{"formula": "chemisorbed atomic Si adlayer on mixed Al/Cu-terminated θ-CuAl2(101)", "case": "supercell area of 1.41 nm²", "xc": "r²SCAN+rVV10//rev-vdW-DF2", "remark": "not checked against measurements; lies above a mixture of thinner and denser layers in rev-vdW-DF2", "mean formation energy per adsorbate (10.7 per nm², against SiH4(g) and H2(g)) [eV]": 0.00}